DFT results

intermetallic MgAgAu4Al2 (R-3m, no. 166) by r²SCAN -> bulk modulus 125 GPa
intermetallic Ti2V2Al (C2/m, no. 12) by r²SCAN -> net magnetic moment 0.00 μB/atom
ScNbMn4 (R3m) by r²SCAN -> states at the Fermi level 0.75 per eV per atom
RbAuF6 (R-3) by r²SCAN -> electron mass (in the ab plane) 10 m_e, electron mass (along c) 8.3 m_e
Ba4Y2Cu6O13 (Fmmm) by r²SCAN -> gap slope with pressure -0.2 meV/GPa, calculated gap slope with log volume 0.02 eV, hydrostatic bulk modulus 101 GPa
barium gold nitride Ba4Au2N (P21/m, no. 11) by r²SCAN -> electrons per atom (filled shells, Ba 5p) 6.0, band centre from the Fermi level (filled shells, Ba 5p) -13.91 eV, electrons per atom (filled shells, Au 5d) 9.9, band centre from the Fermi level (filled shells, Au 5d) -4.41 eV, electrons per atom (filled shells, N 2p) 4.6, band centre from the Fermi level (filled shells, N 2p) -1.85 eV
rubidium aluminum arsenide Rb3Al2As3 (P21/m, no. 11) by r2SCAN+rVV10 -> mean Bader charge (Rb) 0.75 e, mean Bader charge (Al) 2.00 e, mean Bader charge (As) -2.08 e
In3Se2S2 (C2/m) by r²SCAN -> elastic constant (C46) 3.0 GPa